Formula, Space group, System, Method, Remark, Result
"HfO2:(Sc,P) in the polar Pca2₁ phase, on 3.12% and 3.12% of cation sites respectively", -, "cell and ions relaxed to zero stress, single Hf30ScPO64 SQS cell", r2SCAN, not checked against measurements, a lattice parameter 5.256 Å; lattice constant b 5.030 Å; cell parameter c 5.067 Å
gaseous CrO2F, -, name: fluorodioxochromium, binary-encounter-Bethe (BEB) theory on G0W0 levels//ωB97X-D3(BJ), not checked against measurements, maximum total electron-impact ionization cross section 7.34 Å²; electron energy at which the ionization cross section peaks 108 eV
[Ru(C6H4O2)3]³⁻ trianion in the aqueous phase, -, "octahedral, doublet, ligand bound by 6 phenolic O; ligand, in any protonation state: catecholate", ωB97M-V/SMD//B3LYP-D4 with no outer waters, -, HOMO level -6.586 eV; ε_LUMO (orbital may be diffuse) 0.729 eV; solvation energy ΔE_solv in implicit solvent -1442.3 kJ/mol; dipole moment relative to the centre of mass 2.50 D
amorphous oxide with a metal composition of In:Ga:Zn = 1:2:1, -, "O atom (bonded to 1 In and 2 Ga at 1.83 to 2.19 Å), defect-free, melt-quenched sample 6", HSE06 on r²SCAN geometries, such values missed their lab check; a learned potential made the glass, ¹⁷O quadrupolar coupling constant C_Q 6.01 MHz
F solute at the Al Σ5(310)[001] STGB (fcc), -, "taking the place of aluminum atoms, 0.99 solute atoms per square nanometre", r²SCAN + Landauer transport, this method missed its lab check on pure metals' clean boundaries; may not be converged, Δγ_GB (specific resistance change from the clean GB) 0.073 fΩ m²; resistance–area product (RA) 0.419 fΩ m²; mean electron reflection probability 37.5 %; Landauer conductance per unit cross-sectional area 0.8967 ×10¹⁵ S/m²
amorphous gallium zinc oxide with an atomic Ga:Zn ratio of 1:1, -, "O atom (bonded to 1 Ga and 2 Zn; 2.74 Å from the defect) at an O vacancy holding one H (charge -1; as H on metal; the missing O was bonded to 2 Ga and 2 Zn; nearest metals Ga at 1.7 Å, Zn at 2.1 Å, Ga at 2.3 Å, Zn at 2.4 Å and Zn at 2.8 Å)", LAK on r²SCAN geometries, such values missed their lab check; a learned potential made the glass; it may ionize in a larger cell; metals trap two of the electrons, ¹⁷O quadrupolar coupling constant C_Q 4.26 MHz
"O-deficient, Al-doped monoclinic Hf0.25Zr0.75O2 (P21/c), 6.25% of cation sites holding Al and 1.56% of O sites empty for charge neutrality", -, "cell and ions relaxed to zero stress, single Zr23Hf7Al2O63 SQS cell", r²SCAN+rVV10, -, "average low-frequency dielectric constant at constant strain 18.5; smallest principal static relative permittivity, strain-clamped 15.6; intermediate principal low-frequency dielectric constant at constant strain, ionic plus electronic 19.0; highest principal static relative permittivity at constant strain 20.9"
SiH3N(CH3)2* → SiH2N(CH3)2* + H* on the Si-terminated tetragonal MoSi2(112) surface with 2.4 (CH3)3CN/nm² preadsorbed, -, slab cell with a surface area of 1.65 nm², RPBE//rev-vdW-DF2, it binds differently on the clean surface; the clean surface's cell may differ in width, "transition-state destabilisation relative to the clean surface, both energies referenced to the gas (positive = less stable) 1.90 eV"
gas-phase dissociative electron attachment e⁻ + BPhCl2 → BPhCl⁻ + Cl, -, -, ωB97M-V//ωB97X-D3(BJ), not checked against measurements; a ground state's spin is unsure, thermodynamic threshold energy at 0 K 4.46 eV
amorphous HfO2 on monolayer WSe2, -, W atom (bonded to 1 H at 1.86 Å and 5 Se at 2.47 to 2.57 Å; bonded to the added H; 3.2 Å into the monolayer WSe2 from the other interface) at a Se vacancy with added 2 H (charge 0; 2.0 Å into the monolayer WSe2 from the interface) in a stack, HSE06 ΔSCF on HSE06+D3(BJ) geometries, atoms' shifts narrowly missed their lab check; one small model of the interface, W 4f binding energy shift with respect to the same atom without the defect 0.10 eV
N on O's site in amorphous In-Zn oxide (In:Zn = 1:5), -, "at an O site originally bonded to Zn at 2.08 Å, Zn at 2.08 Å, In at 2.20 Å, In at 2.31 Å, Fermi level at the conduction band minimum, against ½N2 and ½O2", DD-PBE0, "a learned potential made the glass; not checked against measurements, and a related check on crystals missed; one site in one model; includes a lasting rearrangement of the glass", E_f (q = +1) 5.40 eV
monoclinic HfO2, P21/c, "Si on Hf's site next to Ti on Hf's site, charge -1, spin 1/2, about C1 symmetry, nucleus: O with 1 Ti at 2.07 Å and 3 Hf at 2.17 to 2.26 Å, 2.07 Å from the atom with the most spin", PBEsol on HSE06 geometries, -, ¹⁷O isotropic hyperfine coupling constant 2.85 MHz; ¹⁷O dipolar hyperfine coupling T (A∥ = a_iso + 2T) -1.46 MHz; spin density integrated over the atom's Voronoi cell 0.010 electrons
bare Ir(111) surface, -, "band of the bend of CH bonded to two C and Ir (mixed with the C-C stretch of CH bonded to two C and Ir; bend of CH bonded to two C and Ru; the 3rd highest in wavenumber of 5 such; 2 modes per cell) at the reacting site after the step RuCp2 → Ru(C5H5)* + C5H5*, 1.0 nm² per periodic cell", r²SCAN+rVV10, such values missed their lab check in r2SCAN+rVV10; the product may have lower forms, intensity-weighted band center in the harmonic approximation 1062 cm⁻¹
elementary step AlH(CH3)2* → AlH(CH3)* + CH3* on Al3Sc(111) (Al/Sc termination) precovered with 5.2 I per nm², -, slab cell with a surface area of 1.16 nm², RPBE//rev-vdW-DF2, "an adsorbed state may be short-lived; only an estimate, as no saddle converged", energy barrier for the surface reaction from the adsorbed initial state 1.06 eV
free-standing rutile (P42/mnm) TiO2(110) slab with 6 cation layers, -, "2×1 cell, bare, doped with 1 N for O and 1 F for O per 38 Å² cell, dopants in the outermost cation layer", one-shot HSE06 on r²SCAN+rVV10 orbitals and geometries, not checked against measurements; the k-mesh can miss a band edge, ionisation potential of the dopant-side surface 7.55 eV; ionization energy at the surface far from the dopants 7.84 eV
bare Pt(110) surface, -, "recoil ejection of Pt from the surface, 6.973 eV of kinetic energy imparted along the outward normal to the outermost Pt, bound to the surface by 7 Pt–Pt bonds, 0.87 nm² supercell at 0 K, one MD run", r²SCAN molecular dynamics, -, perpendicular kinetic energy E_⊥ of Pt at 236.06 fs 0.50 eV; perpendicular kinetic energy E_⊥ of Pt at 314.06 fs 0.29 eV